Simulation summary

- Ga1 N1 (P6₃mc, #186), ordered alloy formed by replacing 1 out of every 8 Ga atoms with Ge, WZ structure, P3m1 Ga₇GeN₈ cell, charge state q = 0, tension ∥ [0001], other σ_ij = 0: DFT-r2SCAN (remark: run without spin, though a magnetic state lies lower at the highest stress) length of the most stretched Ge–N bond at 0% tensile strain 1.952 Å, length of the most stretched Ge–N bond at 1% tensile strain 1.967 Å, length of the most stretched Ge–N bond at 2.5% tensile strain 1.992 Å, length of the most stretched Ge–N bond at 5% tensile strain 2.044 Å, length of the most stretched Ge–N bond at 7.5% tensile strain 2.112 Å, length of the most stretched Ge–N bond at 10% tensile strain 2.201 Å